Simulation summary

## underdense amorphous InGaZnO4 of density 4.75 g/cm³, O atom (bonded to 2 In and 1 Ga; 3.38 Å from the defect) at an O vacancy holding one H (charge +1; as H on metal; the missing O was bonded to 1 In, 1 Ga and 1 Zn; nearest metals Zn at 1.8 Å, Ga at 2.2 Å, In at 2.2 Å, Ga at 3.2 Å and Zn at 3.7 Å)
HSE06 on r2SCAN geometries results
remark: such values missed their lab check; a learned potential made the glass
¹⁷O quadrupolar coupling constant C_Q: 4.60 MHz